Calculated properties

crystal  symmetry  functional  K0 [GPa]
Al1 In5 P6  P-31m  DFT-PBEsol  86